monoclinic Al2 As10 Au3 Ga1 Li10 Zn4(051) slab (space group C2); r²SCAN; γ_surf 0.56 J/m^2
rhombohedral Ge7 Li17 Mg5 Pd7 Te4(0001) slab (space group R3m); r2SCAN+rVV10; γ_surf 0.37 J/m^2
TiW3N4 (space group Pm-3m), (100) surface; r²SCAN (remark: perhaps lowered by a distortion); γ_surf 0.39 J/m^2
tetragonal Ag1 Ga1 Ge1 Se4(100) slab (space group I4̄); r2SCAN+rVV10; γ_surf 0.72 J/m^2